| formula | space group | theory | result |
|---|---|---|---|
| K2LiCuF6 | Fm-3m, #225 | r2SCAN | computed Eg^dir 2.03 eV |
| NaMgCd3P3 | R3m, #160 | HSE06 | computed Eg^dir 1.02 eV |
| Hf3Ni3Sb4 | I-43d | r2SCAN | computed Eg^dir 0.84 eV |
| La3LuHf4O14 | R-3m, #166 | r²SCANh | computed Eg^dir 5.25 eV; computed band gap with SOC 5.16 eV; density ρ 8.38 g/cm^3; decomposition energy (negative if stable) 25 meV atom⁻¹ |
| NaTl2VSe4 | I-42m, #121 | HSE06 | computed Eg^dir 2.00 eV |
| Na5LiSi2O7 | P1, #1 | HSE06 | computed Eg^dir 5.13 eV |
| KAgPtF6 | P3m1, #156 | HSE06 | computed Eg^dir 4.58 eV |
| Na3AgS2 | Ibam, #72 | PBE | computed Eg^dir 2.51 eV |
| LuCuS2 | Cm, #8 | HSE06 | computed Eg^dir 2.60 eV |
| HgPtSe2 | C2/m, #12 | HSE06 | computed Eg^dir 1.80 eV |
| Sr11Re4O24 | I41/a | r2SCAN | computed Eg^dir 0.15 eV |
| CaHfF6 | Cmcm, #63 | r2SCAN | computed Eg^dir 8.28 eV |